Crystal	Symmetry	System	Method	Remark	Result
Ge₄SSeTe₂	Pm, no. 6	-	GLLB-SC	doubtful	conduction-band effective mass 0.36 m0
La₂Br₃Cl₃	P3̄, no. 147	SL with (m, n) = (2, 2)	PBEsol	doubtful	conduction-band effective mass 7.38 m0
InGaSSe	-	2D sheet, 180°-twisted bilayer, Se-on-In stacking	r2SCAN+D3(BJ)	-	a-axis lattice constant 3.805 Å; average nearest-neighbor distance 2.491 Å; z_max − z_min of the atomic positions 13.11 Å; interlayer separation d (center to center) 8.147 Å
Sn2SSe	Pmn21	-	LDA	-	calculated Eg 0.64 eV
GeBiSbSe₄	-	2D sheet, 2L, θ = 180°, Se atop Se	LDA	doubtful	WF 4.93 eV
V₄C₂AsP	P3̄m1, no. 164	SL with (m, n) = (2, 2)	PET-OMAD-S (machine-learned potential)	-	G_Hill 134.9 GPa; Young's modulus (Voigt–Reuss–Hill average) 333.7 GPa; Hill-averaged Poisson ratio 0.237; longitudinal wave velocity of the polycrystalline aggregate 7.938 km/s; polycrystalline shear wave velocity 4.660 km/s; Debye temperature ΘD from the average sound velocity 688.4 K
SrPd₂Ge₂	I4/mmm, no. 139	-	PBE	-	formation energy -0.71 eV per atom
ZrSnS₂SeTe	P3m1, no. 156	SL with (m, n) = (2, 2)	optB88-vdW	-	DOS near EF (about ±0.4 eV) 0.224 states/eV per atom
MgCdSeS	Pc, no. 7	SL with (m, n) = (2, 2)	PET-OMAD-S (machine-learned potential)	-	volume per atom 25.3 A^3/atom
TaNbCN	Pmma, no. 51	SL with (m, n) = (1, 1)	PBE	-	mean bond length at the C site for 6-fold coordination 2.224 Å
Al₂VSbO₈	P3m1, no. 156	SL with (m, n) = (2, 2)	AM05	doubtful: it includes the strain energy of another functional's geometry	formation energy -2.16 eV per atom
HfSSe	-	2D sheet, parallel bilayer, S-on-Se stacking	PBEsol	-	VBM depth below vacuum 5.71 eV